[r2SCAN] orthorhombic Ca2 O3 Sc1 [Immm], interstitial Si (remark: with the framework broken): E_bind (single Si interstitial) = -4.08 eV